{"compound": "Lu2Sn2O7", "space_group": "Fd-3m", "system": "put: donor, on: anion, density: saturated, kelvin: 300, level: hse06-edges, depth: 0.03", "method": "py-sc-fermi, on r2SCAN's energies with HSE06's band edges", "remark": "with a chosen level of 0.03 eV", "log10 of the free electron concentration in cm⁻³ at 300 K": 13.8, "base-10 logarithm of the donor concentration in solid solution (atoms/cm³)": 17.3, "E_CBM − E_F (T = 300 K) [eV]": 0.29}
{"compound": "Bi2GeO5", "space_group": "Cmc21", "system": "put: donor, on: anion, density: saturated, kelvin: 300, level: hse06-edges", "method": "py-sc-fermi, on r2SCAN's energies with HSE06's band edges", "log10 of the free electron concentration in cm⁻³ at 300 K": 0.40, "base-10 logarithm of the donor concentration in solid solution (atoms/cm³)": 18.6, "E_CBM − E_F (T = 300 K) [eV]": 1.11}